optB86b-vdW gives the Sc-Zr-Co compound Sc₃ZrCo₈ (space group R3m) a density of states within about 0.4 eV of the Fermi energy of 1.300 states/eV per atom.
TPSS predicts that the neutral point defect Ru_Al (13-fold site) in Ru-Ga-Al compound RuGa₂Al₆ (space group P31m) (27-site supercell) has a density of states within about 0.4 eV of the Fermi energy of 0.361 states/eV per atom.
HSE06 gives Sb substituting for Sn (site 1 of 8) in AuCuSn2 (space group P3m1) (1 in 24) a density of states within about 0.4 eV of the Fermi energy of 0.301 states/eV per atom.
vdW-DF3-opt2 gives the zirconium platinum germanide Zr₂PtGe₂ (space group C2/m) a density of states within about 0.4 eV of the Fermi energy of 0.480 states/eV per atom.
HSE06 predicts that the strontium rhodium phosphide SrRh₄P₃ (space group P4/mmm) has a density of states within about 0.4 eV of the Fermi energy of 0.259 states/eV per atom.
GGA-PBEsol gives the magnesium copper oxide MgCu₂O₃ (space group Pmmn) a density of states within about 0.4 eV of the Fermi energy of 0.373 states/eV per atom.
r²SCAN predicts that the Mg-Hf-Pt-Pd compound MgHfPtPd (space group F4̄3m) has a density of states within about 0.4 eV of the Fermi energy of 0.500 states/eV per atom.
r²SCAN predicts that the Sr-Mg-Cd-La compound Sr₃Mg₂Cd₂La (space group I4mm) has a density of states within about 0.4 eV of the Fermi energy of 0.835 states/eV per atom and an E_mix (ref. Sr₃Mg₄La and Sr₃Cd₄La, both P4/mmm) of 10.22 meV per atom.
r²SCAN+rVV10 gives the neutral point defect Al_Cr in Cr-Pt-Al compound CrPt₂Al (space group P4/mmm) (32-site supercell) a density of states within about 0.4 eV of the Fermi energy of 0.414 states/eV per atom, a spin polarisation near the Fermi level of 36.06 %, a total spin moment per cell of 27.73 μB and a largest single-site spin moment (m_max) of 3.531 μB.
GGA-PBEsol gives a neutral Ga-on-Cu antisite in Hf2FeIr2CuGa2 (space group P-4m2) (32-atom cell) a density of states within about 0.4 eV of the Fermi energy of 0.473 states/eV per atom, a spin polarisation near the Fermi level of 27.68 %, a total spin moment per cell of 2.487 μB and a largest single-site spin moment (m_max) of 0.776 μB.
HSE06 predicts that the point defect Ni_Zn (site 1 of 4) in Ir-Ag-Zn compound Ir₂AgZn₉ (space group P4/mmm) (1/36 substitution) has a density of states within about 0.4 eV of the Fermi energy of 0.232 states/eV per atom.
HSE06 gives CrMoPt2Ni12 (space group Cmmm) a density of states within about 0.4 eV of the Fermi energy of 0.429 states/eV per atom, a spin polarisation near the Fermi level of -10.77 % and a largest single-site spin moment (m_max) of 3.345 μB.